WC gives beta-LiAl a near-Fermi-level density of states (DOS, window half-width ≈ 0.2 eV) of 0.173 states/eV per atom and an avg. Fermi velocity vF of 5.520 10⁵ m/s.
PBE predicts that ZrCu (space group Pm-3m) (remark: doubtful) has a near-Fermi-level density of states (DOS, window half-width ≈ 0.2 eV) of 1.208 states/eV per atom and a maximum site-projected spin moment of 0.209 μB.
PW91 predicts that WReS4 (space group P-6m2) has a near-Fermi-level density of states (DOS, window half-width ≈ 0.2 eV) of 0.582 states/eV per atom.
r²SCAN predicts that dhcp Al has a near-Fermi-level density of states (DOS, window half-width ≈ 0.2 eV) of 0.363 states/eV per atom and an avg. Fermi velocity vF of 13.77 10⁵ m/s.
PBE gives In2AlN2As (space group P3m1) a near-Fermi-level density of states (DOS, window half-width ≈ 0.2 eV) of 0.205 states/eV per atom.
PBEsol predicts that LiMgAuSn (space group F-43m, cubic) has a near-Fermi-level density of states (DOS, window half-width ≈ 0.2 eV) of 0.179 states/eV per atom.
r²SCAN gives AgCu2Sn (space group Pm, monoclinic) (uniaxial [001] strain of +1.2%) a near-Fermi-level density of states (DOS, window half-width ≈ 0.2 eV) of 0.230 states/eV per atom and a uniaxial stress (+ tensile, − compressive) of 0.616 GPa.
LDA predicts that a sheet of TaSnSe2S2 has a near-Fermi-level density of states (DOS, window half-width ≈ 0.2 eV) of 0.494 states/eV per atom.
r²SCAN predicts that LuYSn6 (space group P4/mmm) has a near-Fermi-level density of states (DOS, window half-width ≈ 0.2 eV) of 0.480 states/eV per atom.
PW91 gives TiTaSi2 (space group Pmmm, orthorhombic) (fixed TiVSi2 cell) a near-Fermi-level density of states (DOS, window half-width ≈ 0.2 eV) of 0.538 states/eV per atom and an avg. Fermi velocity vF of 5.217 10⁵ m/s.
r²SCAN gives SbNbTe4 (space group P-6m2, hexagonal) (at a pressure of 4 GPa) a near-Fermi-level density of states (DOS, window half-width ≈ 0.2 eV) of 0.782 states/eV per atom.
PBEsol predicts that Gd2CuO4 (space group I4/mmm, tetragonal) (uniaxial [110] strain of -1.5%) (remark: doubtful) has a near-Fermi-level density of states (DOS, window half-width ≈ 0.2 eV) of 0.107 states/eV per atom and a spin polarisation in the vicinity of the Fermi level of 9.83 %.
SCAN gives NiAl7 (space group P-6m2) (+2.25% biaxial strain in the (0001) plane) a near-Fermi-level density of states (DOS, window half-width ≈ 0.2 eV) of 0.377 states/eV per atom.
PBE predicts that CuAlNBr (space group R3m) (on the lattice of CuAlNCl) has a near-Fermi-level density of states (DOS, window half-width ≈ 0.2 eV) of 0.413 states/eV per atom and an avg. Fermi velocity vF of 2.759 10⁵ m/s.
PBE gives VRu (space group Pm-3m, cubic) (fixed VFe cell) a near-Fermi-level density of states (DOS, window half-width ≈ 0.2 eV) of 1.332 states/eV per atom and an avg. Fermi velocity vF of 3.606 10⁵ m/s.
PBE+D3(BJ) predicts that WNbS3Te (space group P3m1, trigonal) (+1.6% equibiaxial strain in (0001)) has a near-Fermi-level density of states (DOS, window half-width ≈ 0.2 eV) of 0.866 states/eV per atom, an E_strained − E_unstrained of 2.556 meV atom⁻¹ and a mean in-plane stress (negative in compression) of 0.434 GPa.
WC gives NiAl3 (space group R-3m, rhombohedral) (uniaxial [0001] strain of +0.75%) a near-Fermi-level density of states (DOS, window half-width ≈ 0.2 eV) of 0.330 states/eV per atom and an avg. Fermi velocity vF of 6.603 10⁵ m/s.
PBEsol predicts that InGaNSb (space group P3m1) (-3% biaxial strain in the (0001) plane) has a near-Fermi-level density of states (DOS, window half-width ≈ 0.2 eV) of 0.280 states/eV per atom and a mean in-plane stress (negative in compression) of -3.371 GPa.
PBEsol gives CaMgCuO3 (space group Imm2, orthorhombic) (at a pressure of 12 GPa) a near-Fermi-level density of states (DOS, window half-width ≈ 0.2 eV) of 0.114 states/eV per atom.
PBE gives TiAl3N4 (space group Pm) a near-Fermi-level density of states (DOS, window half-width ≈ 0.2 eV) of 0.326 states/eV per atom, a spin polarisation in the vicinity of the Fermi level of 84.66 % and a maximum site-projected spin moment of 0.506 μB.
PBEsol predicts that Ti2PdNiSi4 (space group Pm) (at 3 GPa) has a near-Fermi-level density of states (DOS, window half-width ≈ 0.2 eV) of 0.441 states/eV per atom.
PBE predicts that InTiCN (space group P4/mmm, tetragonal) has a near-Fermi-level density of states (DOS, window half-width ≈ 0.2 eV) of 0.324 states/eV per atom and an avg. Fermi velocity vF of 5.173 10⁵ m/s.
LDA gives KInOSe (space group Pmm2, orthorhombic) (uniaxial [100] strain of -1.2%) a near-Fermi-level density of states (DOS, window half-width ≈ 0.2 eV) of 0.189 states/eV per atom, an avg. Fermi velocity vF of 3.504 10⁵ m/s, an E_strained − E_unstrained of 0.866 meV atom⁻¹ and a uniaxial stress (+ tensile, − compressive) of -0.975 GPa.
LDA gives Pt2Ge (space group P63/mmc, hexagonal) (at a pressure of 6 GPa) a near-Fermi-level density of states (DOS, window half-width ≈ 0.2 eV) of 0.682 states/eV per atom.